Calculated properties

OH-terminated amorphous SiO2 (4.1 OH nm⁻²), etch step (*O)2SiF2 + SF4(g) → (*O)SiF3 + *OSF3 (SF4 breaking the Si-O back bond; once the site has reacted with 1 HF), reacting Si: initial d(Si-F) = 1.57, 1.58 Å, d(Si-O) = 1.59, 1.61 Å, 1.61 Å bond broken, 1.45 nm² supercell by r²SCAN+rVV10 (remark: not checked against measurements; one patch of a glass that a learned potential made; one site of one small amorphous model; the surface is metastable, as it has a lower form) => adsorption energy before reaction (negative if bound) -0.61 eV, reaction energy (from the separated reactants to the product) -0.38 eV, reaction energy (from the separated reactants to the product, at the best site found) -0.84 eV